Task: estimate the GGA-PBE result for the (112̄0) surface plane of ordered AlP₀.₆Sb₀.₄ [R3m] (4.1-Å-thick slab).
Answer: surface energy per unit area 0.48 J/m²